DFT results

Formula, Symmetry, System, Functional, Remark, Result
tantalum titanium carbide (Ta5TiC6), Cmmm, uniaxial strain ε = +1.5% along [100], GGA-PBEsol, -, ΔE vs. the undeformed cell 4.760 meV/atom; uniaxial stress (tension positive) 9.505 GPa
germanium oxide (GeO2), Pccn, (001) plane strained biaxially by +4.5%, rigid-ion Morse (force field), -, ΔE vs. the undeformed cell 30.13 meV/atom; avg. in-plane stress (+ = tension) 6.985 GPa
Al5InSb6, P31m, -2% biaxial strain in the (0001) plane, GGA-PBE, -, ΔE vs. the undeformed cell 8.721 meV/atom; avg. in-plane stress (+ = tension) -2.300 GPa
titanium tungsten oxide (TiWO5), Pmn21, (001) plane strained biaxially by +1.6%, PET-OMat-S (machine-learned potential), -, ΔE vs. the undeformed cell 6.171 meV/atom; avg. in-plane stress (+ = tension) 4.254 GPa
HfGeSi4N8, Pm, uniaxial strain ε = +2.25% along [010], GGA-PBEsol, -, ΔE vs. the undeformed cell 6.746 meV/atom; uniaxial stress (tension positive) 8.157 GPa
copper tin antimonide (Cu12Sn3Sb), Pmm2, (001) plane strained biaxially by -0.75%, r²SCAN, doubtful, ΔE vs. the undeformed cell 0.806 meV/atom
zirconium titanium niobium nitride (ZrTiNb2N4), R3m, (0001) plane strained biaxially by -1%, PET-OMat-S (machine-learned potential), -, ΔE vs. the undeformed cell 1.938 meV/atom; avg. in-plane stress (+ = tension) -2.924 GPa
ruthenium iron bromide (RuFeBr6), -, "two-dimensional structure, in-plane εxx = εyy = -1.6%", PET-OMat-S (machine-learned potential), -, ΔE vs. the undeformed cell 11.27 meV/atom; mean in-plane stress (σxx + σyy)/2 (negative in compression) -1.179 N/m